At the non-spin-polarized r2SCAN+rVV10//rev-vdW-DF2 level, the reaction HF* → F* + H* on IrAl(110) (remark: the same calculation in rev-vdW-DF2 missed its lab check; these minima needn't be the lowest) shows a forward barrier height from the neighboring reactant-side minimum to the saddle point of 0.018 eV and a barrier of the reverse reaction from the nearest minimum on the product side of the transition state of 1.115 eV.
At the non-spin-polarized r2SCAN+rVV10//rev-vdW-DF2 level, breakdown of CCHC(C)CHCCHC already adsorbed on ruthenium (101̄1) into CCHC(C)CHC* and CHC* (remark: the same calculation in rev-vdW-DF2 missed its lab check; these minima needn't be the lowest) shows a forward barrier height from the neighboring reactant-side minimum to the saddle point of 0.440 eV and a barrier of the reverse reaction from the nearest minimum on the product side of the transition state of 0.308 eV.
At the non-spin-polarized r2SCAN+rVV10//rev-vdW-DF2 level, the reaction Me-amd* → CH3CNCH3* + CH3N* on RuAl(100) (Me-amd: N,N'-dimethylacetamidinate) (remark: the same calculation in rev-vdW-DF2 missed its lab check; these minima needn't be the lowest) shows a forward barrier height from the neighboring reactant-side minimum to the saddle point of 0.183 eV and a barrier of the reverse reaction from the nearest minimum on the product side of the transition state of 0.531 eV.
At the non-spin-polarized r2SCAN+rVV10//rev-vdW-DF2 level, the reaction HCOOH* → COOH* + H* on Ir(211) (remark: the same calculation in rev-vdW-DF2 missed its lab check; these minima needn't be the lowest) shows a forward barrier height from the neighboring reactant-side minimum to the saddle point of 0.012 eV and a barrier of the reverse reaction from the nearest minimum on the product side of the transition state of 1.182 eV.
According to non-spin-polarized r2SCAN+rVV10//rev-vdW-DF2, the reaction CH* → C* + H* on C54-TiSi2(131) (remark: the same calculation in rev-vdW-DF2 missed its lab check; these minima needn't be the lowest) has a forward barrier height from the neighboring reactant-side minimum to the saddle point of 1.538 eV and a barrier of the reverse reaction from the nearest minimum on the product side of the transition state of 0.540 eV.
At the non-spin-polarized r2SCAN+rVV10//rev-vdW-DF2 in VASP level, the reaction Si3H8* + F* → SiH3SiH2SiH2* + HF* on CsCl-type RuSi(110) (remark: the same calculation in rev-vdW-DF2 missed its lab check; these minima needn't be the lowest) shows a forward barrier height from the neighboring reactant-side minimum to the saddle point of 1.650 eV and a barrier of the reverse reaction from the nearest minimum on the product side of the transition state of 0.404 eV.
At the non-spin-polarized r2SCAN+rVV10//rev-vdW-DF2 in VASP level, the H-transfer step from adsorbed NHNH to the Rh(111) surface, NHNH* → NHN* + H* (remark: the same calculation in rev-vdW-DF2 missed its lab check; these minima needn't be the lowest) shows a forward barrier height from the neighboring reactant-side minimum to the saddle point of 0.888 eV and a barrier of the reverse reaction from the nearest minimum on the product side of the transition state of 0.992 eV.
At the non-spin-polarized r2SCAN+rVV10//rev-vdW-DF2 in VASP level, the reaction CHCHO* → HCO* + CH* on Mo(110) (remark: the same calculation in rev-vdW-DF2 missed its lab check; these minima needn't be the lowest) shows a forward barrier height from the neighboring reactant-side minimum to the saddle point of 0.458 eV and a barrier of the reverse reaction from the nearest minimum on the product side of the transition state of 1.095 eV.
According to non-spin-polarized r2SCAN+rVV10//rev-vdW-DF2 in VASP, the reaction CHCHCHC* → CHCHCH* + C* on tetragonal MoSi2(112) (remark: the same calculation in rev-vdW-DF2 missed its lab check; these minima needn't be the lowest) has a forward barrier height from the neighboring reactant-side minimum to the saddle point of 1.632 eV and a barrier of the reverse reaction from the nearest minimum on the product side of the transition state of 0.764 eV.
At the non-spin-polarized r2SCAN+rVV10//rev-vdW-DF2 in VASP level, the elementary step SiHCl₃* → SiHCl₂* + Cl* on the CoSi₂(111) surface (remark: the same calculation in rev-vdW-DF2 missed its lab check; these minima needn't be the lowest) shows a forward barrier height from the neighboring reactant-side minimum to the saddle point of 0.986 eV and a barrier of the reverse reaction from the nearest minimum on the product side of the transition state of 1.484 eV.
At the non-spin-polarized r2SCAN+rVV10//rev-vdW-DF2 level, the elementary step AlBr₂I* → AlBr₂* + I* on the Al₃Ta(110) surface (remark: the same calculation in rev-vdW-DF2 missed its lab check; these minima needn't be the lowest) shows a forward barrier height from the neighboring reactant-side minimum to the saddle point of 0.356 eV and a barrier of the reverse reaction from the nearest minimum on the product side of the transition state of 0.159 eV.
According to non-spin-polarized r2SCAN+rVV10//rev-vdW-DF2, the reaction cod* → cyclo[CH2CH2CHCHCH2CHCHCH]* + H* on θ-CuAl2(001) (cod: 1,5-cyclooctadiene) (remark: the same calculation in rev-vdW-DF2 missed its lab check; these minima needn't be the lowest) has a forward barrier height from the neighboring reactant-side minimum to the saddle point of 0.828 eV and a barrier of the reverse reaction from the nearest minimum on the product side of the transition state of 0.304 eV.
According to non-spin-polarized r2SCAN+rVV10//rev-vdW-DF2 in VASP, the H-transfer step from adsorbed CH₃NHC to the W(110) surface, CH₃NHC* → CH₃NC* + H* (remark: the same calculation in rev-vdW-DF2 missed its lab check; these minima needn't be the lowest) has a forward barrier height from the neighboring reactant-side minimum to the saddle point of 1.133 eV and a barrier of the reverse reaction from the nearest minimum on the product side of the transition state of 1.745 eV.
According to non-spin-polarized r2SCAN+rVV10//rev-vdW-DF2 in VASP, the reaction Al(CH2CHCH2)(CH3)* → Al(CH2CHCH2)* + CH3* on RhAl(110) (remark: the same calculation in rev-vdW-DF2 missed its lab check; these minima needn't be the lowest) has a forward barrier height from the neighboring reactant-side minimum to the saddle point of 0.998 eV and a barrier of the reverse reaction from the nearest minimum on the product side of the transition state of 0.577 eV.
According to non-spin-polarized r2SCAN+rVV10//rev-vdW-DF2 in VASP, the reaction N2* → 2 N* on Al3Ti(110) (remark: the same calculation in rev-vdW-DF2 missed its lab check; these minima needn't be the lowest) has a forward barrier height from the neighboring reactant-side minimum to the saddle point of 0.320 eV and a barrier of the reverse reaction from the nearest minimum on the product side of the transition state of 2.321 eV.
According to non-spin-polarized r2SCAN+rVV10//rev-vdW-DF2 in VASP, the surface reaction CH₃N(CH₃)CH₂CN(CH₃)CH₃(ads) → CH₃N(CH₃)CCH₂(ads) + N(CH₃)₂(ads) on NiAl(110) (remark: the same calculation in rev-vdW-DF2 missed its lab check; these minima needn't be the lowest) has a forward barrier height from the neighboring reactant-side minimum to the saddle point of 0.757 eV and a barrier of the reverse reaction from the nearest minimum on the product side of the transition state of 0.591 eV.
At the non-spin-polarized r2SCAN+rVV10//rev-vdW-DF2 level, the surface reaction SiF₂CH₃(ads) → CH₃(ads) + SiF₂(ads) on TaSi₂(101̄2) (remark: the same calculation in rev-vdW-DF2 missed its lab check; these minima needn't be the lowest) shows a forward barrier height from the neighboring reactant-side minimum to the saddle point of 0.520 eV and a barrier of the reverse reaction from the nearest minimum on the product side of the transition state of 0.651 eV.
According to non-spin-polarized r2SCAN+rVV10//rev-vdW-DF2 in VASP, the reaction Mo(NH2)F3* + H* → Mo(NH2)F2* + HF* on β-Mo2N(001) (remark: the same calculation in rev-vdW-DF2 missed its lab check; these minima needn't be the lowest) has a forward barrier height from the neighboring reactant-side minimum to the saddle point of 1.885 eV and a barrier of the reverse reaction from the nearest minimum on the product side of the transition state of 0.309 eV.
According to non-spin-polarized r2SCAN+rVV10//rev-vdW-DF2 in VASP, the reaction cyclo[C(CH3)CH2CH2CH2CH2]* → cyclo[C(CH3)CH2CH2CH2CH]* + H* on Al3Sc(111) (remark: the same calculation in rev-vdW-DF2 missed its lab check; these minima needn't be the lowest) has a forward barrier height from the neighboring reactant-side minimum to the saddle point of 0.557 eV and a barrier of the reverse reaction from the nearest minimum on the product side of the transition state of 0.686 eV.
At the non-spin-polarized r2SCAN+rVV10//rev-vdW-DF2 in VASP level, the reaction WO2I2* → WO2I* + I* on tetragonal WSi2(112) (remark: the same calculation in rev-vdW-DF2 missed its lab check; these minima needn't be the lowest) shows a forward barrier height from the neighboring reactant-side minimum to the saddle point of 0.041 eV and a barrier of the reverse reaction from the nearest minimum on the product side of the transition state of 0.662 eV.
According to non-spin-polarized r2SCAN+rVV10//rev-vdW-DF2, the reaction cyclo[CH(SiI3)CHCHCHCH]* → cyclo[CH(SiI2)CHCHCHCH]* + I* on IrSi(011) (remark: the same calculation in rev-vdW-DF2 missed its lab check; these minima needn't be the lowest) has a forward barrier height from the neighboring reactant-side minimum to the saddle point of 0.840 eV and a barrier of the reverse reaction from the nearest minimum on the product side of the transition state of 0.223 eV.
According to non-spin-polarized r2SCAN+rVV10//rev-vdW-DF2, the reaction Ta(HF)NF* → TaNF* + HF* on ε-TaN(10-11) (remark: the same calculation in rev-vdW-DF2 missed its lab check; these minima needn't be the lowest) has a forward barrier height from the neighboring reactant-side minimum to the saddle point of 0.154 eV and a barrier of the reverse reaction from the nearest minimum on the product side of the transition state of 0.355 eV.